Computed values

Within r2SCAN+rVV10, HgTe4Zn3 (space group Pmn21, #31) is found to have a volume of 29.6 Å³/atom. chalcopyrite AlCuSe2 (space group I-42d, #122) was studied in r2SCAN with spin-orbit coupling, where its band gap with spin-orbit coupling in r2SCAN equals 1.48 eV. In experiments on AlCuSe2 (I-42d), the band gap is 2.67 eV (direct). BaCe2O4 (space group Pnma, #62) was studied in r2SCAN+rVV10, where its shear modulus equals 46 GPa and its Young's modulus equals 118 GPa. Sulfur substituting for nitrogen (S_N) in C4N6 (space group Cmce, #64) was studied in the study of a defect in HSE06 (in r2SCAN+rVV10's lattice), where its defect's donor level by HSE06, below the conduction-band bottom equals 2.61 eV and its defect's deepest level by HSE06, from the nearer band edge equals 0.38 eV. AsLuO4 (space group I41/a, #88) (ion: Cu, by: interstitial, directions: 1) was studied in r2SCAN (on a learned potential's structures, which DFT didn't relax again where its forces were small, with any size correction from that potential's own relaxations), where its migration barrier for interstitial Cu along the easiest path equals 1.519 eV. Within r2SCAN, the (061) surface of Dy2Au3Ga5 (space group Cmc21) is found to have a surface energy of 1.18 J/m2. CuIn12V3O28 (space group Imm2) was studied in r2SCAN, where its density equals 6.51 g/cm³, its energy above competing phases equals 102 meV/atom and its cohesive energy equals 4.68 eV/atom. A dilute Os impurity in GaHf2N (space group P63/mmc, #194) was studied in r2SCAN, where its heat of solution of Os equals 0.42 eV, its heat of solution of Os at saturation equals 1.33 eV and its change of volume by one atom of Os equals -0.6 Å³. Within r2SCAN+rVV10, As3SSc4 (space group Cmmm, #65) is found to have an elongation of the equilibrium shape of 1.05, a flatness of the equilibrium shape of 1, a mean surface energy of the equilibrium shape of 0.869 J/m², a formation energy of a 5 nm particle of -1.615 eV per atom and a sphericity of the equilibrium shape of 0.81. Within r2SCAN+rVV10, NaTe (space group Pbcn, #60) is found to have a bulk modulus of 25 GPa. Within r2SCAN+rVV10, the GdLiTe2 (10-14) surface (space group R-3m, #166) is found to have a surface energy of 0.48 J/m2. Within r2SCANh, C2CrLiO6 (space group R-3, #148) is found to have a calculated band gap of 4.35 eV. Within HSE06, LuSF (space group R-3m) is found to have a calculated band gap of 3.37 eV. Within r2SCAN+rVV10, wurtzite CSi is found to have a hole mass in the lightest direction of 1.12 mₑ, a hole mass in the heaviest direction of 1.43 mₑ, a distance from the holes' edge to the other spin's of 0.00 eV and a holes' distance to the next band at their edge of 0.00 eV. Measurements on CSi (6H, P63mc) find a hole mass of 1 m_e. Within r2SCAN, Ir5Mn3 (space group Cmmm, #65) is found to have a largest atomic moment of 3.52 μB, a magnetisation of 0.22 T, a size of the spin polarisation at Fermi level of 49 % and a lead of parallel spins over the best other order of -201 meV per magnetic atom. Within r2SCAN+rVV10, the (114) surface of defect chalcopyrite HgAl2Se4 (space group I-4) is found to have a surface energy of 0.67 J/m2.